crystal, case, theory, remark, energy relative to the polar orthorhombic Pca2_1 film [meV per formula unit]
antipolar orthorhombic (Pbca) Hf0.5Zr0.5O2 with Ga on 6.25% of the cation sites and compensating vacancies on 1.56% of the O sites, "clamped to the polar phase's (001) plane at 0% biaxial strain, in its own lowest orientation, one quasi-random Hf15Zr15Ga2O63 cell", r2SCAN meta-GGA, not checked against measurements, 3.4
"ZrO2:Ba (Pca2₁, 3.12% cation-site substitution, 1.56% of O sites vacant for charge balance)", "epitaxially strained to the (111) plane of the polar phase at -3% biaxial strain, in its own lowest-energy orientation, single Zr31BaO63 SQS", GGA-PBEsol, not checked against measurements, 0.0
monoclinic Hf0.5Zr0.5O2 (P21/c) alloyed with Ce at 6.25% of the metal sites, "epitaxially strained to the (001) plane of the polar phase at 0% biaxial strain, in its own lowest-energy orientation, single Hf15Zr15Ce2O64 SQS", HSE06 on r2SCAN+rVV10 geometries, not checked against measurements, -42.3
tetragonal (P42/nmc) ZrO2, "clamped to the polar phase's (111) plane at 0% biaxial strain, in its own lowest orientation", r2SCAN meta-GGA, the same calculation in r2SCAN+rVV10 missed its lab check, 31.0
antipolar Pbca phase of Hf0.5Zr0.5O2, "epitaxially strained to the (001) plane of the polar phase at -2% biaxial strain, in its own lowest-energy orientation, single Hf16Zr16O64 SQS", HSE06 on r2SCAN+rVV10 geometries, not checked against measurements, -44.2
polar orthorhombic (Pca21) HfO2 with Al on 6.25% of the cation sites and compensating vacancies on 1.56% of the O sites, "clamped to the polar phase's (001) plane at +1% biaxial strain, in its own lowest orientation, one quasi-random Hf30Al2O63 cell", GGA-PBEsol, not checked against measurements, -4.8
orthorhombic Pca2₁ HfO2, "epitaxially strained to the (111) plane of the polar phase at 0% biaxial strain, in its own lowest-energy orientation", GGA-PBEsol, not checked against measurements, 0.0
tetragonal (P42/nmc) Hf0.5Zr0.5O2 with Gd on 6.25% of the cation sites and compensating vacancies on 1.56% of the O sites, "clamped to the polar phase's (001) plane at +1% biaxial strain, in its own lowest orientation, one quasi-random Hf15Zr15Gd2O63 cell", r2SCAN+rVV10, "this method missed its lab check; the tetragonal cell is distorted, and is tetragonal only on average", 28.6
tetragonal (P42/nmc) Hf0.5Zr0.5O2 with Y on 6.25% of the cation sites and compensating vacancies on 1.56% of the O sites, "clamped to the polar phase's (111) plane at +1% biaxial strain, in its own lowest orientation, one quasi-random Hf15Zr15Y2O63 cell", r2SCAN+rVV10, "this method missed its lab check; the tetragonal cell is distorted, and is tetragonal only on average", 16.5
"orthorhombic antipolar HfO2 (space group No. 61, Pbca) containing cerium on 6.25% of its cation sites", "epitaxially strained to the (111) plane of the polar phase at +2% biaxial strain, in its own lowest-energy orientation, single Hf30Ce2O64 SQS", DFT-LDA, not checked against measurements, -10.5
polar orthorhombic (Pca21) ZrO2 with Ge on 6.25% of the cation sites, "epitaxially strained to the (001) plane of the polar phase at -3% biaxial strain, in its own lowest-energy orientation, single Zr30Ge2O64 SQS", HSE06 on r2SCAN+rVV10 geometries, not checked against measurements, -51.4
"Hf0.5Zr0.5O2:Al (Pca2₁, 6.25% cation-site substitution, 1.56% of O sites vacant for charge balance)", "epitaxially strained to the (001) plane of the polar phase at 0% biaxial strain, in its own lowest-energy orientation, single Hf15Zr15Al2O63 SQS", HSE06 on r2SCAN+rVV10 geometries, not checked against measurements, 0.0
antipolar orthorhombic (Pbca) Hf0.5Zr0.5O2 with Mg on 3.12% of the cation sites and compensating vacancies on 1.56% of the O sites, "clamped to the polar phase's (111) plane at 0% biaxial strain, in its own lowest orientation, one quasi-random Zr16Hf15MgO63 cell", DFT-LDA, not checked against measurements, -11.6
monoclinic Hf0.5Zr0.5O2 (P21/c) alloyed with Ti at 6.25% of the metal sites, "epitaxially strained to the (001) plane of the polar phase at +3% biaxial strain, in its own lowest-energy orientation, single Hf15Zr15Ti2O64 SQS", r2SCAN+rVV10, not checked against measurements, -97.0
"HfO2:Ba (Pca2₁, 3.12% cation-site substitution, 1.56% of O sites vacant for charge balance)", "epitaxially strained to the (111) plane of the polar phase at -1% biaxial strain, in its own lowest-energy orientation, single Hf31BaO63 SQS", GGA-PBEsol, not checked against measurements, 0.0
polar orthorhombic (Pca21) ZrO2 with Ti on 6.25% of the cation sites, "clamped to the polar phase's (001) plane at -1% biaxial strain, in its own lowest orientation, one quasi-random Zr30Ti2O64 cell", DFT-LDA, not checked against measurements, 0.0
"lanthanum-doped Hf0.5Zr0.5O2, monoclinic P21/c polymorph, 6.25% cation-site substitution, 1.56% of O sites vacant as compensation", "epitaxially strained to the (111) plane of the polar phase at -3% biaxial strain, in its own lowest-energy orientation, single Hf15Zr15La2O63 SQS", HSE06 on r2SCAN+rVV10 geometries, not checked against measurements, 16.6
"yttrium-doped ZrO2, monoclinic P21/c polymorph, 6.25% cation-site substitution, 1.56% of O sites vacant as compensation", "epitaxially strained to the (111) plane of the polar phase at +1% biaxial strain, in its own lowest-energy orientation, single Zr30Y2O63 SQS", r2SCAN+rVV10, not checked against measurements, 35.3
"P42/nmc-phase Hf0.5Zr0.5O2 whose cation sites are 6.25% Sc and whose O sites are 1.56% vacant, the vacancies compensating the dopant", "epitaxially strained to the (111) plane of the polar phase at -3% biaxial strain, in its own lowest-energy orientation, single Hf15Zr15Sc2O63 SQS", r2SCAN+rVV10, "this method missed its lab check; the tetragonal cell is distorted, and is tetragonal only on average", -27.2
tetragonal (P42/nmc) ZrO2 with Sr on 3.12% of the cation sites and compensating vacancies on 1.56% of the O sites, "clamped to the polar phase's (001) plane at -3% biaxial strain, in its own lowest orientation, one quasi-random Zr31SrO63 cell", r2SCAN+rVV10, this method missed its lab check, -9.0
"Ca-substituted Pbca ZrO2 (antipolar orthorhombic), Ca/(all cations) = 3.12%, compensating O vacancy site fraction = 1.56%", "epitaxially strained to the (001) plane of the polar phase at 0% biaxial strain, in its own lowest-energy orientation, single Zr31CaO63 SQS", r2SCAN+rVV10, not checked against measurements, -10.6
"Si-doped t-HfO2 (P42/nmc, 6.25% Si on cation sites)", "epitaxially strained to the (001) plane of the polar phase at -3% biaxial strain, in its own lowest-energy orientation, single Hf30Si2O64 SQS", HSE06 on r2SCAN+rVV10 geometries, "the same calculation in r2SCAN+rVV10 missed its lab check; the tetragonal cell is distorted, and is tetragonal only on average", -56.0
"P42/nmc-phase ZrO2 whose cation sites are 6.25% Sc and whose O sites are 1.56% vacant, the vacancies compensating the dopant", "epitaxially strained to the (111) plane of the polar phase at +3% biaxial strain, in its own lowest-energy orientation, single Zr30Sc2O63 SQS", GGA-PBEsol, "the same calculation in r2SCAN+rVV10 missed its lab check; the polar phase is strongly distorted; the tetragonal cell is distorted, and is tetragonal only on average", -13.3
"orthorhombic antipolar ZrO2 (space group No. 61, Pbca) containing silicon on 6.25% of its cation sites", "epitaxially strained to the (001) plane of the polar phase at -2% biaxial strain, in its own lowest-energy orientation, single Zr30Si2O64 SQS", HSE06 on r2SCAN+rVV10 geometries, not checked against measurements, 10.3
"P42/nmc-phase Hf0.5Zr0.5O2 whose cation sites are 3.12% Ca and whose O sites are 1.56% vacant, the vacancies compensating the dopant", "epitaxially strained to the (111) plane of the polar phase at -1% biaxial strain, in its own lowest-energy orientation, single Zr16Hf15CaO63 SQS", r2SCAN meta-GGA, "the same calculation in r2SCAN+rVV10 missed its lab check; the tetragonal cell is distorted, and is tetragonal only on average", 30.9
"Sr-substituted Pbca HfO2 (antipolar orthorhombic), Sr/(all cations) = 3.12%, compensating O vacancy site fraction = 1.56%", "epitaxially strained to the (111) plane of the polar phase at +3% biaxial strain, in its own lowest-energy orientation, single Hf31SrO63 SQS", r2SCAN meta-GGA, not checked against measurements, 0.4
polar orthorhombic (Pca21) Hf0.5Zr0.5O2 with Si on 6.25% of the cation sites, "epitaxially strained to the (111) plane of the polar phase at 0% biaxial strain, in its own lowest-energy orientation, single Hf15Zr15Si2O64 SQS", HSE06 on r2SCAN+rVV10 geometries, not checked against measurements, 0.0
"HfO2:Mg (Pca2₁, 3.12% cation-site substitution, 1.56% of O sites vacant for charge balance)", "epitaxially strained to the (001) plane of the polar phase at -3% biaxial strain, in its own lowest-energy orientation, single Hf31MgO63 SQS", r2SCAN+rVV10, not checked against measurements, -63.8
"Ti-doped t-HfO2 (P42/nmc, 6.25% Ti on cation sites)", "epitaxially strained to the (111) plane of the polar phase at 0% biaxial strain, in its own lowest-energy orientation, single Hf30Ti2O64 SQS", r2SCAN+rVV10, this method missed its lab check, 58.2